| Crystal | Symmetry | System | experimental value | Theory | Remark | Result |
|---|---|---|---|---|---|---|
| MgB2H8 | P42nm | -1% biaxial strain in the (100) plane | - | HSE06@PBE | - | calculated minimum direct energy gap 6.585 eV |
| LuMn₃CoC | P6/mmm | - | - | GGA-PBE | - | maximum atom-resolved spin moment 1.930 μ_B |
| Cd₅ZnSSe₅ | Cm | +2.4% strain along the [010] axis, no transverse cell relaxation | - | LAK | - | direction-averaged hole mass mh (harmonic mean) 0.347 m₀ |
| ordered Ge₀.₅Si₀.₅O₂ | C222₁ | biaxially strained by -0.5% in the (010) plane | - | MACE-MPA-0 (machine-learned potential) | without LO-TO splitting | top zone-centre optical mode 1062 cm^-1 |
| LuCuSn | P63mc | -0.8% biaxial strain in the (10-10) plane | - | GGA-PBE | - | electronic density of states near the Fermi level (within about 0.2 eV) 0.153 states/eV per atom |
| Ca2TiSnO6 | P4/mmm | - | - | GGA-PBEsol | - | ΔEf -2.69 eV/atom |
| NaLiHg | P6̄m2 | - | - | GGA-PBE | - | density 5.373 g cm⁻³; mean NN distance 3.021 Å; unit-cell edge length a 5.008 Å; lattice parameter c 3.280 Å; average nearest-neighbor distance at the 3-coordinate Li site 2.892 Å |
| Zn₃S₂Se | P3m1 | biaxially strained by -1.2% in the (112̄0) plane | - | GLLB-SC | - | calculated minimum direct energy gap 2.591 eV |
| AgFeO₂ | Cmcm | +3% strain along the [100] axis, no transverse cell relaxation | - | GGA-PBE | - | mean NN distance 2.068 Å; d_min(O–first shell) 2.054 Å; d_max from O to its first coordination shell 2.111 Å |
| Sb4O5S5 | P-1 | - | - | SevenNet-0 (machine-learned potential) | - | mean atomic volume 23.0 Å^3/atom |
| MgZn₂O₃ | P3m1 | P3m1 atomic arrangement with 33% mixed pairs | - | GGA-PBE | - | configurational energy relative to the ordered P3m1 structure containing 17% unlike pairs -2.441 meV per atom |
| ordered TaW₀.₅Mo₀.₅Al₆ | Pmmm | shear strain of +3% between the [001] and [010] directions | - | GGA-PBEsol | - | total energy per atom referenced to zero strain 4.559 meV per atom; shear stress component 3.201 GPa |
| ordered PbS₀.₂₅Se₀.₇₅ | Pmm2 | - | - | GW (G0W0 from PBEsol) | doubtful: the step to a band edge, which was taken from another method's bands, may not hold here | calculated band gap Eg 0.49 eV |
| CdHgBr2I2 | P-4m2 | -1% uniaxial strain along [110] | - | PBE+D3 | - | calculated band gap Eg 1.18 eV |
| rutile TiO2 | P42/mnm | - | shear modulus = 111 GPa (rutile), Young's modulus = 283 GPa (rutile, ceramic), C11 = 266 GPa (rutile, single crystal), C12 = 178 GPa (rutile, single crystal, 298 K, adiabatic), C13 = 149 GPa (rutile, single crystal, 293 K) | BLYP | - | polycrystalline shear modulus in the Voigt-Reuss-Hill approximation 106.5 GPa; Young's modulus E in the Hill approximation 270.9 GPa; stiffness matrix element C11 249.5 GPa; stiffness matrix element C12 160.4 GPa; stiffness matrix element C13 140.3 GPa |
| Ni2ZnGe | Fm-3m | at 6 GPa | - | PET-OMat-S (machine-learned potential) | - | mean atomic volume 11.8 Å^3/atom |